Simulation summary

formula	symmetry	functional	remark	heat of formation [eV per atom]	experimental value
MnPtNi6	Pmm2, No. 25	DFT (r2SCAN)	doubtful: it includes the strain energy of another functional's geometry	-0.1	-
Hf2SnSe6	Immm, No. 71	DFT (PBE)	-	-0.7	-
CsCl-type MnHg	Pm-3m, No. 221	DFT (PBE)	-	0.3	formation enthalpy -1 kcal/mol
Ca2BeF6	Immm	DFT (PBEsol)	-	-3.4	-
Tb2Fe14Ga3C2	C2/m	DFT (PBE)	-	-0.1	-
LiVNbO4	P4322, No. 95	DFT (r2SCAN)	not the ground state; doubtful: it includes the strain energy of another functional's geometry	-2.6	-
LaIn3	Pm-3m, No. 221	SCAN	doubtful: it includes the strain energy of another functional's geometry	-0.6	formation enthalpy -209 kJ/mol, or -0.542 eV/atom (AuCu3 type, 298 K, calorimetry)
Cu6AlSi	Pmm2	SevenNet-l3i5 (machine-learned potential)	-	-0.1	-